Simulation summary

Q: What does MS2 give for Cs₂PdS₂ (Immm, no. 71) (remark: doubtful: it includes the strain energy of another functional's geometry)?
A: The E_f is -0.97 eV/atom.

Task: estimate the GW (G0W0@r2SCAN) result for ordered Ba₀.₅Sr₁.₅MgAs₂ (Cm, no. 8).
Answer: theoretical minimum vertical band gap 1.828 eV

Q: What does r²SCAN give for MoNiSi (Imma) (on the lattice of MoNiGa)?
A: The electron-phonon resistivity at 300 K is 62.7 μΩ cm.

Q: What does LDA give for BeZnTe₂ (I4̄2d, no. 122)?
A: The orientationally averaged effective hole mass (harmonic average) is 0.253 m0.

Q: What does r²SCAN give for Ba₂BiNbO₆ (C2/m, no. 12)?
A: The wavenumber of the lowest-lying optical phonon at the Brillouin zone centre (negative if imaginary) is 41.30 cm⁻¹, the average high-frequency dielectric constant is 5.468 and the directionally averaged long-wavelength refractive index is 2.338.

Q: What does rVV10 give for Te4SbAs3I4 (Cm)?
A: The E_f is -0.32 eV/atom.

Q: What does PET-OMat-S (machine-learned potential) give for In₂GaP₃ (P3m1, no. 156) ((0001) in-plane biaxial strain of -2.25%)?
A: The directionally averaged lattice thermal conductivity κL at room temperature is 33.21 W/mK, the lattice contribution to the thermal conductivity normal to the c axis at room temperature is 33.84 W/mK, the c-axis lattice thermal conductivity at room temperature is 31.94 W/mK and the average lattice thermal conductivity of the isotopically pure crystal at room temperature is 33.79 W/mK.

Q: What does HSE06 give for ordered Cd₀.₄Zn₀.₆O (Cm, no. 8) (uniaxial strain ∥ [100]: +1.2%)?
A: The volume per atom is 13.5 Å^3/atom.

Q: What does r²SCAN give for CsMg₄P₃ (P4/mmm, no. 123)?
A: The ε(0) is 11.9.

Task: estimate the PBEsol result for V₂CuC (R3̄m, no. 166).
Answer: bulk modulus B0 190 GPa

Task: estimate the HSE06 result for Mg4SSe3 (Amm2).
Answer: E_f -1.44 eV/atom

Q: What does PBE0 give for molybdenum(III) fluoride (R3̄c, no. 167) (remark: not the ground state)?
A: The wavenumber of the lowest-lying optical phonon at the Brillouin zone centre (negative if imaginary) is 104.8 cm⁻¹.

Q: What does LDA give for Ta4TiCN4 (P3m1)?
A: The density of states within about 0.2 eV of the Fermi energy is 0.489 states/eV per atom and the largest atomic spin magnetic moment is 0.000 Bohr magnetons.

Q: What does r2SCAN+D4 give for trigonal silver(I) dicyanamide?
A: The wavenumber of the lowest-lying optical phonon at the Brillouin zone centre (negative if imaginary) is 13.04 cm⁻¹, the average high-frequency dielectric constant is 3.770, the directionally averaged long-wavelength refractive index is 1.942 and the optical birefringence (extraordinary minus ordinary) is 0.640.

Q: What does HSE06 give for Ti₂RhPdGa₂ (P6̄m2, no. 187)?
A: The theoretical bandgap energy is 0.00 eV.

Q: What does r2SCAN-L give for ordered Ba₀.₇₅Sr₀.₂₅ (P4/mmm, no. 123)?
A: The theoretical bandgap energy is 0.00 eV.